Compound, Symmetry, Method, Result
PdZr2, C2/m, r²SCAN, DOS near E_F (about ±0.4 eV) 0.667 states/eV per atom; maximum phonon frequency at Γ (simulation cell) 228.7 cm-1
Al3CuRu2, P4/mmm, GGA-PBEsol, DOS near E_F (about ±0.4 eV) 0.404 states/eV per atom